DFT (r2SCAN) run on Hf2ReAl (Fm-3m) finished: crystallographic density Dx = 13.14 g/cm³, energy above the convex hull of competing phases = 74 meV per atom, cohesion energy = 6.37 eV atom⁻¹, density of states at the Fermi level = 0.33 per eV per atom
DFT (r2SCAN) run on CaInNaPbSe4 (C2/c, No. 15) finished: crystallographic density Dx = 5.58 g/cm³, energy above the convex hull of competing phases = 59 meV per atom, cohesion energy = 3.51 eV atom⁻¹
DFT (r2SCAN) run on As5LiMgSi3 (Pna2_1, No. 33) finished: crystallographic density Dx = 3.64 g/cm³, cohesion energy = 3.49 eV atom⁻¹
DFT (r2SCAN) run on BaB2C2 (I4/mcm) finished: crystallographic density Dx = 4.57 g/cm³, energy above the convex hull of competing phases = 34 meV per atom, cohesion energy = 6.21 eV atom⁻¹
DFT (r2SCAN) run on ScGe (Pnma) finished: crystallographic density Dx = 5.13 g/cm³, energy above the convex hull of competing phases = 13 meV per atom, cohesion energy = 4.84 eV atom⁻¹, density of states at the Fermi level = 0.42 per eV per atom
DFT (r2SCAN) run on HgZr7 (Fm-3m, No. 225) finished: crystallographic density Dx = 7.68 g/cm³, energy above the convex hull of competing phases = 133 meV per atom, cohesion energy = 5.00 eV atom⁻¹, density of states at the Fermi level = 1.76 per eV per atom
DFT (r2SCAN) run on CaCo2NiO6 (Pnma, No. 62) finished: crystallographic density Dx = 5.40 g/cm³, energy above the convex hull of competing phases = 54 meV per atom, cohesion energy = 4.97 eV atom⁻¹
r2SCAN+U run on Mg4WO5 (I4/m) finished: crystallographic density Dx = 6.08 g/cm³, energy above the convex hull of competing phases = 343 meV per atom
DFT (r2SCAN) run on GeNZr3 (Cmcm, No. 63) finished: crystallographic density Dx = 7.09 g/cm³, energy above the convex hull of competing phases = -38 meV per atom, cohesion energy = 6.45 eV atom⁻¹, density of states at the Fermi level = 0.44 per eV per atom
r2SCAN+rVV10 run on Si2(CN2)N2 (Cmc21) finished: crystallographic density Dx = 2.25 g/cm³, energy above the convex hull of competing phases = 101 meV per atom, cohesion energy = 6.02 eV atom⁻¹
DFT (r2SCAN) run on cubic perovskite NdAlO3 (Pm-3m) finished: crystallographic density Dx = 6.94 g/cm³ [experiment: NdAlO3 (R-3c): density 7030 kg/m³]
rev-vdW-DF2 run on Nb5Pb2Te2Tl (P4/mmm, No. 123) finished: crystallographic density Dx = 9.41 g/cm³, energy above the convex hull of competing phases = 54 meV per atom, density of states at the Fermi level = 0.93 per eV per atom
DFT (r2SCAN) run on barite-type barium manganate finished: crystallographic density Dx = 4.67 g/cm³, density of states at the Fermi level = 0.688 per eV per atom [experiment: density 4.85 g/cm³ (298 K)]
r2SCAN+U run on CuGaO6Pt2 (C2/m, No. 12) finished: crystallographic density Dx = 7.48 g/cm³, energy above the convex hull of competing phases = 99 meV per atom
DFT (r2SCAN) run on NiAs-type NiTe (P63/mmc) finished: crystallographic density Dx = 8.36 g/cm³, energy above the convex hull of competing phases = 46 meV per atom, cohesion energy = 3.61 eV atom⁻¹, density of states at the Fermi level = 0.62 per eV per atom [experiment: density 8.5 g/cm³ (NiAs type, X-ray density, X-ray powder diffraction), cohesive energy 660 kJ/mol (heats of formation)]
r2SCAN+rVV10 run on RbAu (rubidium auride) (Fm-3m, No. 225) finished: crystallographic density Dx = 5.85 g/cm³, energy above the convex hull of competing phases = 111 meV per atom, cohesion energy = 2.47 eV atom⁻¹ [experiment: RbAu (CsCl type, Pm-3m): density 6.78 g/cm³]